Simulation summary

When O vacancy decorated with 2 H atoms near the amorphous Al2O3/amorphous InGaZn4O7 interface (1.0 Å into the amorphous InGaZn4O7 from interface 1) is calculated with TASK (remark: one site in one model; a metastable level in HSE06; the glass itself may hold the carrier; the same calculation in HSE06 missed its lab check), the Fermi level above the amorphous InGaZn4O7 VBM at which charge states +1 and 0 have equal formation energy is 0.23 eV.